FeNi3I4Br4, atomically thin sheet
functional: LDA
remark: doubtful: it includes the strain energy of another functional's geometry
mixing energy relative to isostructural NiIBr and FeIBr sheets: 4.199 meV atom⁻¹

Fe3NiI4Br4, atomically thin sheet
functional: PBEsol
remark: doubtful: the cell and its end members may not have kept one structure
mixing energy relative to isostructural NiIBr and FeIBr sheets: 3.850 meV atom⁻¹